ordered CdS0.5Se0.25Te0.25 (R3m, #160) was studied in DFT-PBE, where its calculated density equals 5.074 g/cm³, its mean nearest-neighbour (NN) spacing equals 2.631 Å, its unit-cell parameter a equals 4.363 Å, its c-axis lattice parameter equals 42.90 Å and its mean bond length between the Cd site and its 4 nearest neighbours equals 2.679 Å.
yttrium aluminum nitride (YAl4N5) (C2/m, #12) was studied in DFT-r2SCAN, where its calculated density equals 4.494 g/cm³, its mean nearest-neighbour (NN) spacing equals 2.010 Å, its unit-cell parameter a equals 9.789 Å, its b-axis lattice constant equals 2.961 Å, its c-axis lattice parameter equals 7.603 Å and its β (conventional cell) equals 116.5 degrees.
InB5N3P3 (Amm2, #38) was studied in r²SCAN+D3(BJ), where its calculated density equals 3.102 g/cm³, its mean nearest-neighbour (NN) spacing equals 1.641 Å, its unit-cell parameter a equals 6.682 Å, its b-axis lattice constant equals 9.151 Å, its c-axis lattice parameter equals 5.319 Å and its mean first-shell distance ⟨R⟩ for the In site equals 1.957 Å.
Within DFT-r2SCAN, vanadium tantalum niobium nitride (VTaNb2N4) (P-6m2, #187) (P-6m2 ordering, 9% unlike pairs) is found to have a calculated density of 9.526 g/cm³, a mean nearest-neighbour (NN) spacing of 2.180 Å, a unit-cell parameter a of 2.907 Å and a c-axis lattice parameter of 22.56 Å.
Within PBE+D3(BJ), Zr4SSe5Te2 (Pm) is found to have a calculated density of 5.753 g/cm³, a mean nearest-neighbour (NN) spacing of 2.688 Å, a unit-cell parameter a of 6.398 Å, a b-axis lattice constant of 3.701 Å, a c-axis lattice parameter of 12.76 Å and a β (conventional cell) of 90.08 degrees.
ZrHf2GeO8 (R3m, #160) was studied in DFT-PBEsol, where its calculated density equals 8.735 g/cm³, its mean nearest-neighbour (NN) spacing equals 2.117 Å, its unit-cell parameter a equals 3.526 Å, its c-axis lattice parameter equals 34.37 Å and its mean bond length between the Ge site and its 8 nearest neighbours equals 2.094 Å.
Within DFT-PBEsol, SbFe3O6 (R3, #146) is found to have a calculated density of 6.002 g/cm³, a mean nearest-neighbour (NN) spacing of 1.980 Å, a unit-cell parameter a of 5.128 Å, a c-axis lattice parameter of 14.04 Å and a mean bond length between the Sb site and its 6 nearest neighbours of 2.065 Å.
Within rVV10, Mg3GeO4 (Cm, #8) is found to have a calculated density of 3.890 g/cm³, a mean nearest-neighbour (NN) spacing of 2.038 Å, a unit-cell parameter a of 4.322 Å, a b-axis lattice constant of 4.249 Å, a c-axis lattice parameter of 9.920 Å and a β (conventional cell) of 100.9 degrees.
Within DFT-PBE, CO2 (P3221) is found to have a calculated density of 3.317 g/cm³, a mean nearest-neighbour (NN) spacing of 1.401 Å, a unit-cell parameter a of 4.066 Å, a c-axis lattice parameter of 4.615 Å and a smallest separation between any carbon atom and another atom of 1.401 Å. Experiment gives CO2 (dry ice, Pa-3) a density of 1560 kg/m³.
Within DFT-PBEsol, Sr2HfPbO6 (P4/m) is found to have a calculated density of 7.760 g/cm³, a mean nearest-neighbour (NN) spacing of 2.179 Å, a unit-cell parameter a of 5.774 Å, a c-axis lattice parameter of 4.216 Å and a mean bond length between the Pb site and its 6 nearest neighbours of 2.140 Å.
ordered W0.5Mo0.5O3 (C2/m, #12) was studied in DFT-PBE, where its calculated density equals 5.646 g/cm³, its mean nearest-neighbour (NN) spacing equals 1.910 Å, its unit-cell parameter a equals 9.308 Å, its b-axis lattice constant equals 5.413 Å, its c-axis lattice parameter equals 5.373 Å and its β (conventional cell) equals 125.3 degrees.
cobalt chloride (CoCl2) (P-3m1, #164) was studied in rev-vdW-DF2, where its calculated density equals 3.631 g/cm³, its mean nearest-neighbour (NN) spacing equals 2.413 Å, its unit-cell parameter a equals 3.475 Å, its c-axis lattice parameter equals 5.676 Å and its mean bond length between the Cl site and its 3 nearest neighbours equals 2.413 Å. When CoCl2 (R-3m) is measured, the density is 3.35 g/cm³ (298 K).